Simulation summary

r²SCAN+rVV10 gives O-deficient orthorhombic Pca2_1 ZrO2 with uncompensated vacancies on 1.56% of the O sites (Zr32O63 supercell in its lowest-energy orientation, clamped to the +2% biaxially strained (001) plane of the polar phase) a mean Bader charge on Zr atoms of 2.65 e and a mean Bader charge on O atoms of -1.35 e.